DFT results

When Al2Ca2Ge2Sr (Immm, no. 71) is calculated with r2SCAN, the average partial charge on strontium by Bader partitioning is 1.31 e, the average partial charge on calcium by Bader partitioning is 1.37 e, the average partial charge on aluminum by Bader partitioning is 0.32 e and the average partial charge on germanium by Bader partitioning is -2.35 e.
We ran r2SCAN on AuB2Y2 (Cmmm, no. 65) and found that its average partial charge on yttrium by Bader partitioning is 1.65 e, its average partial charge on gold by Bader partitioning is -1.38 e and its average partial charge on boron by Bader partitioning is -0.96 e.
When full-Heusler Cu2InMn is calculated with r2SCAN, the average partial charge on copper by Bader partitioning is -0.39 e, the average partial charge on manganese by Bader partitioning is 0.62 e and the average partial charge on indium by Bader partitioning is 0.15 e.
We ran r2SCAN+rVV10 on Rb2Zn3Se4 (Ibam) and found that its average partial charge on rubidium by Bader partitioning is 0.81 e, its average partial charge on zinc by Bader partitioning is 0.80 e and its average partial charge on selenium by Bader partitioning is -1.00 e.
When AgCl6RbZr (P-31c, no. 163) is calculated with r2SCAN+rVV10, the average partial charge on rubidium by Bader partitioning is 0.89 e, the average partial charge on silver by Bader partitioning is 0.64 e, the average partial charge on zirconium by Bader partitioning is 2.47 e and the average partial charge on chlorine by Bader partitioning is -0.67 e.
We ran r2SCAN on GdPPt (P-6m2, no. 187) and found that its average partial charge on gadolinium by Bader partitioning is 1.75 e, its average partial charge on platinum by Bader partitioning is -1.06 e and its average partial charge on phosphorus by Bader partitioning is -0.69 e.
When Ca2PdPt3Al4 (P-4m2) is calculated with r2SCAN, the average partial charge on calcium by Bader partitioning is 1.45 e, the average partial charge on palladium by Bader partitioning is -1.45 e, the average partial charge on platinum by Bader partitioning is -2.93 e and the average partial charge on aluminum by Bader partitioning is 1.83 e.
When HoLaS3 (P21/m, no. 11) is calculated with r2SCAN, the average partial charge on lanthanum by Bader partitioning is 1.93 e, the average partial charge on holmium by Bader partitioning is 1.97 e and the average partial charge on sulfur by Bader partitioning is -1.30 e.
We ran r2SCAN+rVV10 on Bi12Ni4Sr (Im-3, no. 204) and found that its average partial charge on strontium by Bader partitioning is 1.35 e, its average partial charge on nickel by Bader partitioning is -0.26 e and its average partial charge on bismuth by Bader partitioning is -0.03 e.
We ran r2SCAN+rVV10 on C16H13ClO2 (P1, no. 1) and found that its average partial charge on carbon by Bader partitioning is 0.07 e, its average partial charge on hydrogen by Bader partitioning is 0.11 e, its average partial charge on oxygen by Bader partitioning is -1.19 e and its average partial charge on chlorine by Bader partitioning is -0.25 e.
We ran r2SCAN+rVV10 on Gd5CoSb2 (Pnma) and found that its average partial charge on gadolinium by Bader partitioning is 1.15 e, its average partial charge on cobalt by Bader partitioning is -2.02 e and its average partial charge on antimony by Bader partitioning is -1.86 e.
We ran r2SCAN on CuGe4Pt3Y2 (P-4m2, no. 115) and found that its average partial charge on yttrium by Bader partitioning is 1.81 e, its average partial charge on platinum by Bader partitioning is -1.36 e, its average partial charge on copper by Bader partitioning is -0.08 e and its average partial charge on germanium by Bader partitioning is 0.14 e.